According to r2SCAN, GaRu2Sc (P4/mmm) has a magnitude of the Ru quadrupole coupling constant of 6.95 MHz, a highest nuclear quadrupole resonance frequency of ruthenium of 2.08 MHz, a Ga-site V_zz of -2.64 ×10²¹ V/m², a Ga-site field-gradient asymmetry parameter of 0.00, a magnitude of the Ga quadrupole coupling constant of 10.9 MHz and a highest nuclear quadrupole resonance frequency of gallium of 5.46 MHz.
At the r2SCAN level, Ga3RhNi2Ti3 (P-62m) shows a ⟨μ_spin(Ti)⟩ including induced moments of 0.35 Bohr magnetons and a ⟨μ_spin(Ni)⟩ including induced moments of 0.23 Bohr magnetons.
At the r2SCAN+rVV10 level, tin-119 Mössbauer spectra of C12H14Cl2N2Sn (P2_1/c) shows a Sn isomer shift relative to CaSnO3 or SnO2 of 1.47 mm/s, a ΔE_Q(Sn) of 4.31 mm/s, a Sn-site V_zz of -52.0 ×10²¹ V/m² and a Sn-site field-gradient asymmetry parameter of 0.05.
At the r2SCAN level, YLa2Ca (R3m) shows a maximum spin moment within an atomic sphere of 0.25 Bohr magnetons.
At the r2SCAN level, Fe3VNb2 (R-3m) shows an incompressibility of 189 GPa.
At the r2SCAN level, MoWTa2 (Fm-3m) shows a real part ε_1 of the complex permittivity for 633 nm light of -2.9 and an imaginary part of the dielectric function at 633 nm of 15.
According to r2SCAN+rVV10, Mo6CaTe8 (R-3) has a reflectance at 450 nm of 45 %, a reflectance at 550 nm of 41 %, a reflectance at 633 nm of 44 % and a reflectance at 650 nm of 43 %.
At the HSE06 level, KSi2N3 (Cmc2_1) shows a calculated smallest direct gap of 5.49 eV and a calculated E_g^SOC of 5.05 eV.
According to r2SCAN, Sn3CuBa2 (Fmmm) has a plasma frequency ω_p of 1.26 eV, a root-mean-square Fermi velocity of 3.26 ×10⁵ m/s, a λ × ρ_0 of 105 ×10⁻¹⁶ Ω m², a lowest free-carrier plasma energy of 0.99 eV, an ω_p,max of 1.46 eV and a product of bulk resistivity and mean free path (ρ_0λ) along the optimal axis of 79.9 ×10⁻¹⁶ Ω m².
According to r2SCAN, SrAu6Ge2 (P4/mmm) has a Ge–Ge nearest-neighbor distance of 2.55 Å, a nearest-neighbour Au–Ge distance of 2.58 Å, an Au–Au nearest-neighbor distance of 2.90 Å and a nearest-neighbour Sr–Au distance of 3.36 Å.
According to r2SCAN, Cu5Pd6Se (Immm) has a ρλ along the worst axis of 23.9 ×10⁻¹⁶ Ω m².
According to r2SCAN shifted to the HSE06 gap, LiGe3P3 (Pmc2_1) has a n_a(589 nm) of 3.70, a refractive index along the b axis at 589 nm of 3.94 and an index of refraction for c-polarized light (589 nm) of 3.72.
According to r2SCAN, Pt2RhLa6 (P2_1/c) has a number of 5d electrons per lanthanum atom in filled states of 2.1, a centroid of the occupied La 5d PDOS (E_F = 0) of -1.78 eV, a number of 4f electrons per lanthanum atom in filled states of 0.2, a centroid of the occupied La 4f PDOS (E_F = 0) of -2.11 eV, a number of 4d electrons per rhodium atom in filled states of 8.3 and a centroid of the occupied Rh 4d PDOS (E_F = 0) of -2.94 eV.
According to r2SCAN, AlRhNiZr (F-43m) has a calculated E_g of 0.00 eV.
At the r2SCAN shifted to the HSE06 gap level, Ca6N3H2Br (P-3m1) shows a n_∞ of 2.14, a high-frequency dielectric constant of 4.58, a RI at 589 nm of 2.26, a long-wavelength birefringence of 0.058, a refractive-index anisotropy at 589 nm of 0.085 and an Abbe number (ν_d) of 12.
At the r2SCAN level, MnZrSi (P-62m) shows a number of 4d electrons per zirconium atom in filled states of 3.2, a centroid of the occupied Zr 4d PDOS (E_F = 0) of -2.11 eV, a number of 3d electrons per manganese atom in filled states of 5.7, a centroid of the occupied Mn 3d PDOS (E_F = 0) of -2.50 eV, a number of 3p electrons per silicon atom in filled states of 3.2 and a centroid of the occupied Si 3p PDOS (E_F = 0) of -3.07 eV.
According to r2SCAN+rVV10, La4P3F (Cmmm) has an incompressibility of 71 GPa.
According to r2SCAN, Tm2Si2O7 (C2/m) has a ⟨V_Bader⟩(Tm) of 12.8 Å3, a ⟨V_Bader⟩(Si) of 2.7 Å3 and a ⟨V_Bader⟩(O) of 15.3 Å3.
At the r2SCAN level, RhCaAsF (P4/nmm) shows a number of 4d electrons per rhodium atom in filled states of 8.2, a centroid of the occupied Rh 4d PDOS (E_F = 0) of -3.57 eV, a number of 4s electrons per arsenic atom in filled states of 1.7, a centroid of the occupied As 4s PDOS (E_F = 0) of -12.33 eV, a number of 4p electrons per arsenic atom in filled states of 3.8 and a centroid of the occupied As 4p PDOS (E_F = 0) of -4.44 eV.
At the r2SCAN+U level, NiNdB5O10 (P2_1/c) shows an electron density-of-states effective mass of 15 mₑ, an effective DOS N_c (T = 300 K) of 1.5e+21 per cm³, an E(next same-spin CB) − E(lowest CB) of 0.00 eV, an E_CBM(opposite spin) − E_CBM of 2.41 eV, a hole effective mass m_h* of 10 mₑ and a m*_DOS,h of 9.2 mₑ.
According to r2SCAN, Hf3Rh2Ir (P-3m1) has a plasma frequency ω_p of 5.28 eV, a root-mean-square Fermi velocity of 4.73 ×10⁵ m/s, a λ × ρ_0 of 8.92 ×10⁻¹⁶ Ω m², a lowest free-carrier plasma energy of 5.14 eV, an ω_p,max of 5.55 eV and a product of bulk resistivity and mean free path (ρ_0λ) along the optimal axis of 8.22 ×10⁻¹⁶ Ω m².
At the r2SCAN level, Ba5SrAu3 (P2/m) shows a volume of 48.0 A^3/atom.
At the r2SCAN level, TiIrSn (Pnma) shows a reflectance at 450 nm of 51 %, a reflectance at 550 nm of 53 %, a reflectance at 633 nm of 54 % and a reflectance at 650 nm of 53 %.
At the r2SCAN+rVV10 level, C16H18NO3P (P-1) shows a nearest-neighbour H–N distance of 1.03 Å, a nearest-neighbour C–H distance of 1.08 Å, a C–C nearest-neighbor distance of 1.39 Å, a nearest-neighbour C–O distance of 1.39 Å and a nearest-neighbour P–O distance of 1.47 Å.